Simulation summary

* Ca5Ge3 (space group I4/mcm), neutral He interstitial, 32-atom cell, Ge-rich: DFT-HSE06 (remark: doubtful: it includes the strain energy of another functional's geometry) formation energy 0.48 eV
* Ba2C2Br (space group C2/c): DFT-HSE06 calculated band gap 0.00 eV